Simulation summary

Calculations on the point defect Ge_i in barium tetragermanate in #150 with r2SCAN with HSE06 band edges yield a peak emission energy E_em for hole capture at charge +3 (if radiative) of 0.83 eV.